Formula & Symmetry & System & Functional & Remark & Result \\
\hline
zinc-blende AlAs & F-43m & F on As's site, neutral, F relaxed off the site, like an interstitial beside a vacancy, 1e20 defects/cm³ & HSE06 (partly with r2SCAN force constants) + T-matrix and Boltzmann transport & the same calculation in r2SCAN missed its lab check & mean phonon-defect scattering rate from the mass change alone (0.5 THz) 0.0086 ns⁻¹; mean phonon-defect scattering rate from the mass change alone (1 THz) 0.14 ns⁻¹; mean phonon-defect scattering rate from the mass change alone (1.5 THz) 0.74 ns⁻¹; mean phonon-defect scattering rate from the mass change alone (2 THz) 2.6 ns⁻¹; mean phonon-defect scattering rate from the mass change alone (3 THz) 19 ns⁻¹; mean phonon-defect scattering rate from the mass change alone (4 THz) 56 ns⁻¹ \\
β-CSi & - & substitutional zirconium impurity at the silicon site, neutral, defect concentration 1 × 10²⁰ cm⁻³ & HSE06 (partly with r2SCAN force constants) + T-matrix and Boltzmann transport & the same calculation in r2SCAN missed its lab check; from a small supercell, whose images affect the defect strongly & mean phonon-defect scattering rate from the mass change alone (2 THz) 0.40 ns⁻¹; mean phonon-defect scattering rate from the mass change alone (3 THz) 2.8 ns⁻¹; mean phonon-defect scattering rate from the mass change alone (4 THz) 15 ns⁻¹; mean phonon-defect scattering rate from the mass change alone (6 THz) 280 ns⁻¹; mean phonon-defect scattering rate from the mass change alone (8 THz) 100 ns⁻¹; mean phonon-defect scattering rate from the mass change alone (12 THz) 55 ns⁻¹ \\
wurtzite GaN & - & substitutional molybdenum impurity at the gallium site, 1E20 defects/cc, defect charge +3, free-carrier scattering off & r2SCAN + T-matrix and Boltzmann transport & this method missed its lab check on dopants that give free carriers & mean phonon-defect scattering rate from the mass change alone (1 THz) 0.0066 ns⁻¹; mean phonon-defect scattering rate from the mass change alone (1.5 THz) 0.036 ns⁻¹; mean phonon-defect scattering rate from the mass change alone (2 THz) 0.13 ns⁻¹; mean phonon-defect scattering rate from the mass change alone (3 THz) 1.0 ns⁻¹; mean phonon-defect scattering rate from the mass change alone (4 THz) 8.1 ns⁻¹; mean phonon-defect scattering rate from the mass change alone (6 THz) 11 ns⁻¹ \\
wurtzite OZn & P6$_{3}$mc & substitutional lithium impurity at the zinc site, 1E20 defects/cc, defect charge -1, free-carrier scattering off & HSE06 (partly with r2SCAN force constants) + T-matrix and Boltzmann transport & the same calculation in r2SCAN missed its lab check on dopants that give free carriers; the longest shear waves are probably too slow & mean phonon-defect scattering rate from the mass change alone (0.5 THz) 0.0084 ns⁻¹; mean phonon-defect scattering rate from the mass change alone (1 THz) 0.12 ns⁻¹ \\
zinc indium gallium oxide ZnInGaO$_{4}$ & R3m & substitutional lanthanum impurity at the indium site, ordered structure, neutral charge state, defect concentration 1×10²⁰ cm⁻³ & PBEsol (partly with r2SCAN force constants) + T-matrix and Boltzmann transport & the same calculation in r2SCAN missed its lab check; the real, disordered material conducts heat much less well & mean phonon-defect scattering rate from the mass change alone (0.5 THz) 0.00074 ns⁻¹; mean phonon-defect scattering rate from the mass change alone (1 THz) 0.012 ns⁻¹; mean phonon-defect scattering rate from the mass change alone (1.5 THz) 0.080 ns⁻¹; mean phonon-defect scattering rate from the mass change alone (2 THz) 0.37 ns⁻¹; mean phonon-defect scattering rate from the mass change alone (3 THz) 3.1 ns⁻¹; mean phonon-defect scattering rate from the mass change alone (4 THz) 5.1 ns⁻¹ \\
zinc-blende BP & F-43m & N on P's site, neutral, 1e20 defects/cm³ & r2SCAN + T-matrix and Boltzmann transport & this method missed its lab check & mean phonon-defect scattering rate from the mass change alone (1.5 THz) 0.010 ns⁻¹; mean phonon-defect scattering rate from the mass change alone (2 THz) 0.032 ns⁻¹; mean phonon-defect scattering rate from the mass change alone (3 THz) 0.16 ns⁻¹; mean phonon-defect scattering rate from the mass change alone (4 THz) 0.52 ns⁻¹; mean phonon-defect scattering rate from the mass change alone (6 THz) 3.0 ns⁻¹; mean phonon-defect scattering rate from the mass change alone (8 THz) 14 ns⁻¹ \\
cubic AsB & - & substitutional nitrogen impurity at the arsenic site, q = -1, S = 1/2, N relaxed off-site, no electron-phonon scattering, defect density 1e20 cm⁻³ & HSE06 (partly with r2SCAN force constants) + T-matrix and Boltzmann transport & the same calculation in r2SCAN missed its lab check on dopants that give free carriers; leaves out scattering by the defect's spin or reorientation; from a small supercell, whose images affect the defect strongly & mean phonon-defect scattering rate from the mass change alone (1.5 THz) 0.13 ns⁻¹; mean phonon-defect scattering rate from the mass change alone (2 THz) 0.40 ns⁻¹; mean phonon-defect scattering rate from the mass change alone (3 THz) 1.9 ns⁻¹; mean phonon-defect scattering rate from the mass change alone (4 THz) 6.4 ns⁻¹; mean phonon-defect scattering rate from the mass change alone (6 THz) 36 ns⁻¹; mean phonon-defect scattering rate from the mass change alone (8 THz) 65 ns⁻¹ \\
zinc-blende AlSb & - & substitutional boron impurity at the aluminum site, neutral, defect concentration 1 × 10²⁰ cm⁻³ & HSE06 (partly with r2SCAN force constants) + T-matrix and Boltzmann transport & the same calculation in r2SCAN missed its lab check & mean phonon-defect scattering rate from the mass change alone (0.5 THz) 0.0011 ns⁻¹; mean phonon-defect scattering rate from the mass change alone (1 THz) 0.021 ns⁻¹; mean phonon-defect scattering rate from the mass change alone (1.5 THz) 0.17 ns⁻¹; mean phonon-defect scattering rate from the mass change alone (2 THz) 0.99 ns⁻¹; mean phonon-defect scattering rate from the mass change alone (3 THz) 1.8 ns⁻¹ \\
α-Al$_{2}$O$_{3}$ & - & substitutional palladium impurity at the aluminum site, 1E20 defects/cc, defect charge +1, free-carrier scattering off & HSE06 (partly with r2SCAN force constants) + T-matrix and Boltzmann transport & the same calculation in r2SCAN missed its lab check on dopants that give free carriers & mean phonon-defect scattering rate from the mass change alone (2 THz) 0.84 ns⁻¹; mean phonon-defect scattering rate from the mass change alone (3 THz) 6.9 ns⁻¹; mean phonon-defect scattering rate from the mass change alone (4 THz) 54 ns⁻¹; mean phonon-defect scattering rate from the mass change alone (6 THz) 170 ns⁻¹; mean phonon-defect scattering rate from the mass change alone (8 THz) 78 ns⁻¹; mean phonon-defect scattering rate from the mass change alone (12 THz) 41 ns⁻¹ \\
cubic diamond (C) & - & substitutional cerium, 1E20 defects/cc, defect charge +2, free-carrier scattering off & r2SCAN + T-matrix and Boltzmann transport & this method missed its lab check on dopants that give free carriers & mean phonon-defect scattering rate from the mass change alone (4 THz) 10 ns⁻¹; mean phonon-defect scattering rate from the mass change alone (6 THz) 310 ns⁻¹; mean phonon-defect scattering rate from the mass change alone (8 THz) 600 ns⁻¹; mean phonon-defect scattering rate from the mass change alone (12 THz) 90 ns⁻¹; mean phonon-defect scattering rate from the mass change alone (16 THz) 57 ns⁻¹; mean phonon-defect scattering rate from the mass change alone (24 THz) 76 ns⁻¹ \\
wurtzite InN & P63mc & F on N's site, charge +2, no free-carrier scattering, 1e20 defects/cm³ & PBEsol (partly with r2SCAN force constants) + T-matrix and Boltzmann transport & the same calculation in r2SCAN missed its lab check on dopants that give free carriers; the host's gap nearly or wholly closes in this functional & mean phonon-defect scattering rate from the mass change alone (0.5 THz) 4e-05 ns⁻¹; mean phonon-defect scattering rate from the mass change alone (1 THz) 0.00063 ns⁻¹; mean phonon-defect scattering rate from the mass change alone (1.5 THz) 0.0032 ns⁻¹; mean phonon-defect scattering rate from the mass change alone (2 THz) 0.011 ns⁻¹; mean phonon-defect scattering rate from the mass change alone (3 THz) 0.059 ns⁻¹; mean phonon-defect scattering rate from the mass change alone (4 THz) 0.039 ns⁻¹ \\
diamond-cubic Ge & Fd-3m & substitutional zirconium, 1 x 10^20 uncharged defects per cm³, zirconium relaxed away from the ideal site & r2SCAN + T-matrix and Boltzmann transport & this method missed its lab check & mean phonon-defect scattering rate from the mass change alone (0.5 THz) 0.00073 ns⁻¹; mean phonon-defect scattering rate from the mass change alone (1 THz) 0.014 ns⁻¹; mean phonon-defect scattering rate from the mass change alone (1.5 THz) 0.11 ns⁻¹; mean phonon-defect scattering rate from the mass change alone (2 THz) 0.97 ns⁻¹; mean phonon-defect scattering rate from the mass change alone (3 THz) 1.8 ns⁻¹; mean phonon-defect scattering rate from the mass change alone (4 THz) 0.69 ns⁻¹ \\
zinc-blende GeSi & F-43m & Ta on Si's site, ordered model, charge +1, Ta relaxed off the site, like an interstitial beside a vacancy, no free-carrier scattering, 1e20 defects/cm³ & r2SCAN + T-matrix and Boltzmann transport & this method missed its lab check on dopants that give free carriers; the real, disordered material conducts heat much less well & mean phonon-defect scattering rate from the mass change alone (0.5 THz) 0.046 ns⁻¹; mean phonon-defect scattering rate from the mass change alone (1 THz) 1.0 ns⁻¹; mean phonon-defect scattering rate from the mass change alone (1.5 THz) 10 ns⁻¹; mean phonon-defect scattering rate from the mass change alone (2 THz) 130 ns⁻¹; mean phonon-defect scattering rate from the mass change alone (3 THz) 56 ns⁻¹; mean phonon-defect scattering rate from the mass change alone (4 THz) 36 ns⁻¹ \\
cubic InP & F-43m & substitutional scandium impurity at the indium site, neutral, defect concentration 1 × 10²⁰ cm⁻³ & HSE06 (partly with r2SCAN force constants) + T-matrix and Boltzmann transport & the same calculation in r2SCAN missed its lab check & mean phonon-defect scattering rate from the mass change alone (0.5 THz) 0.016 ns⁻¹; mean phonon-defect scattering rate from the mass change alone (1 THz) 0.30 ns⁻¹; mean phonon-defect scattering rate from the mass change alone (1.5 THz) 2.1 ns⁻¹; mean phonon-defect scattering rate from the mass change alone (2 THz) 11 ns⁻¹; mean phonon-defect scattering rate from the mass change alone (3 THz) 67 ns⁻¹ \\
α-Ga$_{2}$O$_{3}$ & R-3c & substitutional magnesium impurity at the gallium site, 1E20 defects/cc, defect charge -1, free-carrier scattering off & r2SCAN + T-matrix and Boltzmann transport & this method missed its lab check on dopants that give free carriers & mean phonon-defect scattering rate from the mass change alone (1.5 THz) 0.096 ns⁻¹; mean phonon-defect scattering rate from the mass change alone (2 THz) 0.31 ns⁻¹; mean phonon-defect scattering rate from the mass change alone (3 THz) 1.7 ns⁻¹; mean phonon-defect scattering rate from the mass change alone (4 THz) 8.4 ns⁻¹; mean phonon-defect scattering rate from the mass change alone (6 THz) 37 ns⁻¹; mean phonon-defect scattering rate from the mass change alone (8 THz) 48 ns⁻¹ \\
rutile O$_{2}$Sn & - & substitutional hafnium impurity at the tin site, neutral, defect concentration 1 × 10²⁰ cm⁻³ & HSE06 (partly with r2SCAN force constants) + T-matrix and Boltzmann transport & the same calculation in r2SCAN missed its lab check & mean phonon-defect scattering rate from the mass change alone (1.5 THz) 0.25 ns⁻¹; mean phonon-defect scattering rate from the mass change alone (2 THz) 1.1 ns⁻¹; mean phonon-defect scattering rate from the mass change alone (3 THz) 15 ns⁻¹; mean phonon-defect scattering rate from the mass change alone (4 THz) 17 ns⁻¹; mean phonon-defect scattering rate from the mass change alone (6 THz) 13 ns⁻¹; mean phonon-defect scattering rate from the mass change alone (8 THz) 9.6 ns⁻¹ \\
wurtzite AlN & P6$_{3}$mc & substitutional molybdenum impurity at the aluminum site, charge state +1, 2 unpaired electrons, free-carrier scattering neglected, defect concentration 1 × 10²⁰ cm⁻³ & r2SCAN + T-matrix and Boltzmann transport & this method missed its lab check on dopants that give free carriers; leaves out scattering by the defect's spin or reorientation & mean phonon-defect scattering rate from the mass change alone (2 THz) 0.95 ns⁻¹; mean phonon-defect scattering rate from the mass change alone (3 THz) 7.3 ns⁻¹; mean phonon-defect scattering rate from the mass change alone (4 THz) 49 ns⁻¹; mean phonon-defect scattering rate from the mass change alone (6 THz) 190 ns⁻¹; mean phonon-defect scattering rate from the mass change alone (8 THz) 59 ns⁻¹; mean phonon-defect scattering rate from the mass change alone (12 THz) 64 ns⁻¹ \\
BN & F-43m & substitutional sodium impurity at the boron site, charge state +1, 3 unpaired electrons, free-carrier scattering neglected, defect concentration 1 × 10²⁰ cm⁻³ & r2SCAN + T-matrix and Boltzmann transport & this method missed its lab check on dopants that give free carriers; leaves out scattering by the defect's spin or reorientation & mean phonon-defect scattering rate from the mass change alone (3 THz) 0.022 ns⁻¹; mean phonon-defect scattering rate from the mass change alone (4 THz) 0.074 ns⁻¹; mean phonon-defect scattering rate from the mass change alone (6 THz) 0.45 ns⁻¹; mean phonon-defect scattering rate from the mass change alone (8 THz) 1.9 ns⁻¹; mean phonon-defect scattering rate from the mass change alone (12 THz) 23 ns⁻¹; mean phonon-defect scattering rate from the mass change alone (16 THz) 63 ns⁻¹ \\
beta-Si3N4 & P63/m & S on N's site, 2c (on the threefold axis) N site, charge +1, no free-carrier scattering, 1e20 defects/cm³ & r2SCAN + T-matrix and Boltzmann transport & this method missed its lab check on dopants that give free carriers; this method makes the pure crystal's conductivity far too high & mean phonon-defect scattering rate from the mass change alone (2 THz) 0.055 ns⁻¹; mean phonon-defect scattering rate from the mass change alone (3 THz) 0.40 ns⁻¹; mean phonon-defect scattering rate from the mass change alone (4 THz) 0.91 ns⁻¹; mean phonon-defect scattering rate from the mass change alone (6 THz) 11 ns⁻¹; mean phonon-defect scattering rate from the mass change alone (8 THz) 44 ns⁻¹; mean phonon-defect scattering rate from the mass change alone (12 THz) 25 ns⁻¹ \\
zinc-blende AsGa & - & substitutional yttrium impurity at the gallium site, neutral, defect concentration 1 × 10²⁰ cm⁻³ & PBEsol (partly with r2SCAN force constants) + T-matrix and Boltzmann transport & the same calculation in r2SCAN missed its lab check; from a small supercell, whose images affect the defect strongly & mean phonon-defect scattering rate from the mass change alone (0.5 THz) 0.0011 ns⁻¹; mean phonon-defect scattering rate from the mass change alone (1 THz) 0.024 ns⁻¹; mean phonon-defect scattering rate from the mass change alone (1.5 THz) 0.28 ns⁻¹; mean phonon-defect scattering rate from the mass change alone (2 THz) 2.4 ns⁻¹; mean phonon-defect scattering rate from the mass change alone (3 THz) 2.5 ns⁻¹; mean phonon-defect scattering rate from the mass change alone (4 THz) 0.56 ns⁻¹ \\
zinc-blende GaP & - & substitutional yttrium impurity at the gallium site, neutral, defect concentration 1 × 10²⁰ cm⁻³ & PBEsol (partly with r2SCAN force constants) + T-matrix and Boltzmann transport & the same calculation in r2SCAN missed its lab check; from a small supercell, whose images affect the defect strongly & mean phonon-defect scattering rate from the mass change alone (0.5 THz) 0.00085 ns⁻¹; mean phonon-defect scattering rate from the mass change alone (1 THz) 0.017 ns⁻¹; mean phonon-defect scattering rate from the mass change alone (1.5 THz) 0.12 ns⁻¹; mean phonon-defect scattering rate from the mass change alone (2 THz) 0.86 ns⁻¹; mean phonon-defect scattering rate from the mass change alone (3 THz) 7.1 ns⁻¹ \\
diamond cubic Si & Fd-3m & substitutional tungsten, 1×10^20 uncharged defects per cm³, each with 2 unpaired electrons & HSE06 (partly with r2SCAN force constants) + T-matrix and Boltzmann transport & the same calculation in r2SCAN missed its lab check; leaves out scattering by the defect's spin or reorientation; from a small supercell, whose images affect the defect strongly & mean phonon-defect scattering rate from the mass change alone (1 THz) 1.1 ns⁻¹; mean phonon-defect scattering rate from the mass change alone (1.5 THz) 9.3 ns⁻¹; mean phonon-defect scattering rate from the mass change alone (2 THz) 94 ns⁻¹; mean phonon-defect scattering rate from the mass change alone (3 THz) 180 ns⁻¹; mean phonon-defect scattering rate from the mass change alone (4 THz) 77 ns⁻¹; mean phonon-defect scattering rate from the mass change alone (6 THz) 72 ns⁻¹ \\
zinc-blende InAs & F-43m & Sn on In's site, charge +1, no free-carrier scattering, 1e20 defects/cm³ & HSE06 (partly with r2SCAN force constants) + T-matrix and Boltzmann transport & the same calculation in r2SCAN missed its lab check on dopants that give free carriers & mean phonon-defect scattering rate from the mass change alone (0.5 THz) 6.7e-05 ns⁻¹; mean phonon-defect scattering rate from the mass change alone (1 THz) 0.0019 ns⁻¹; mean phonon-defect scattering rate from the mass change alone (1.5 THz) 0.037 ns⁻¹; mean phonon-defect scattering rate from the mass change alone (2 THz) 0.067 ns⁻¹ \\
rutile GeO2 & P42/mnm & Sb on Ge's site, charge +1, no free-carrier scattering, 1e20 defects/cm³ & HSE06 (partly with r2SCAN force constants) + T-matrix and Boltzmann transport & the same calculation in r2SCAN missed its lab check on dopants that give free carriers & mean phonon-defect scattering rate from the mass change alone (1.5 THz) 0.080 ns⁻¹; mean phonon-defect scattering rate from the mass change alone (2 THz) 0.28 ns⁻¹; mean phonon-defect scattering rate from the mass change alone (3 THz) 2.3 ns⁻¹; mean phonon-defect scattering rate from the mass change alone (4 THz) 19 ns⁻¹; mean phonon-defect scattering rate from the mass change alone (6 THz) 28 ns⁻¹; mean phonon-defect scattering rate from the mass change alone (8 THz) 16 ns⁻¹ \\
monoclinic HfO2 & P21/c & Si on Hf's site, neutral, Si relaxed off the site, 1e20 defects/cm³ & PBEsol (partly with r2SCAN force constants) + T-matrix and Boltzmann transport & the same calculation in r2SCAN missed its lab check; the host's anharmonic force constants fit less well than usual; rough, as an atom is too loosely held to be harmonic & mean phonon-defect scattering rate from the mass change alone (1.5 THz) 0.75 ns⁻¹; mean phonon-defect scattering rate from the mass change alone (2 THz) 2.3 ns⁻¹; mean phonon-defect scattering rate from the mass change alone (3 THz) 12 ns⁻¹; mean phonon-defect scattering rate from the mass change alone (4 THz) 38 ns⁻¹; mean phonon-defect scattering rate from the mass change alone (6 THz) 51 ns⁻¹; mean phonon-defect scattering rate from the mass change alone (8 THz) 20 ns⁻¹ \\
bixbyite In$_{2}$O$_{3}$ & - & substitutional cobalt impurity at the indium site, indium site of S$_{6}$ point symmetry, uncharged, [defect] = 1 × 10²⁶ m⁻³ & HSE06 (partly with r2SCAN force constants) + T-matrix and Boltzmann transport & the same calculation in r2SCAN missed its lab check & mean phonon-defect scattering rate from the mass change alone (0.5 THz) 0.0034 ns⁻¹; mean phonon-defect scattering rate from the mass change alone (1 THz) 0.053 ns⁻¹; mean phonon-defect scattering rate from the mass change alone (1.5 THz) 0.27 ns⁻¹; mean phonon-defect scattering rate from the mass change alone (2 THz) 0.90 ns⁻¹; mean phonon-defect scattering rate from the mass change alone (3 THz) 9.0 ns⁻¹; mean phonon-defect scattering rate from the mass change alone (4 THz) 21 ns⁻¹ \\
GaSb-I & - & substitutional indium impurity at the gallium site, neutral, defect concentration 1 × 10²⁰ cm⁻³ & HSE06 (partly with r2SCAN force constants) + T-matrix and Boltzmann transport & the same calculation in r2SCAN missed its lab check & mean phonon-defect scattering rate from the mass change alone (0.5 THz) 0.0073 ns⁻¹; mean phonon-defect scattering rate from the mass change alone (1 THz) 0.19 ns⁻¹; mean phonon-defect scattering rate from the mass change alone (1.5 THz) 4.3 ns⁻¹; mean phonon-defect scattering rate from the mass change alone (2 THz) 8.3 ns⁻¹; mean phonon-defect scattering rate from the mass change alone (3 THz) 1.1 ns⁻¹ \\